delta′-NbN (space group P63/mmc) (+2.4% uniaxial strain along [0001], other dimensions held) was studied in GGA-PBEsol (remark: without LO-TO splitting), where its ω_max(Γ) equals 627 1/cm.

Mn2SeTe (space group P-6m2) (+1% biaxial strain in the (11-20) plane, other dimensions held) was studied in BLYP, where its maximum site-projected spin moment equals 3.960 μB.

ZnCd3O4 (space group No. 215) was studied in r2SCAN+rVV10, where its cell volume per atom equals 14.9 Å³/atom.

Within GGA-PBE, HfNbN2 (space group P-6m2) is found to have a mean density of states in a window of roughly ±0.2 eV centred on E_F of 0.348 states/eV per atom and a mean carrier speed at the Fermi energy of 4.531 10⁵ m/s.